Calculated properties

vacancy-ordered double perovskite Rb2PtBr6 (Fm-3m) by MACE-MPA-0 (machine-learned potential) => arithmetic mean of the Voigt and Reuss shear moduli 6.34 GPa, E_VRH 16.14 GPa, C11 23.60 GPa, C12 5.92 GPa, C44 5.06 GPa, ν_VRH 0.272
KNbO₂S (P4mm) by DFT (PBE) => arithmetic mean of the Voigt and Reuss shear moduli 28.31 GPa, E_VRH 74.08 GPa, ν_VRH 0.308, polycrystalline longitudinal sound velocity 5.440 km/s, polycrystalline shear wave velocity 2.864 km/s, Debye temperature ΘD from the average sound velocity 358.1 K
InGaSb₂ (P3m1) by DFT (PBE) (remark: doubtful) => arithmetic mean of the Voigt and Reuss shear moduli 22.42 GPa, E_VRH 56.56 GPa, C11 71.36 GPa, C12 26.09 GPa, C13 18.68 GPa, C33 86.43 GPa
ReFe3N (Pm-3m) by MACE-MPA-0 (machine-learned potential) => arithmetic mean of the Voigt and Reuss shear moduli 110.8 GPa, E_VRH 279.4 GPa, C11 352.8 GPa, C12 115.3 GPa, C44 105.8 GPa